DFT results

We ran TASK on O vacancy decorated with 2 H atoms near the amorphous HfO$_{2}$/amorphous SiO$_{2}$ interface (within non-crystalline SiO$_{2}$, 1.5 Å from interface no. 1) (remark: one site in one model; the passivant doesn't stay bonded at the defect; includes a wider rearrangement of the stack; an unsure charge correction; its depth differs with its charge; the same calculation in HSE06 missed its lab check) and found that its transition level above valence band of amorphous HfO2 (+4/+2) is 1.68 eV.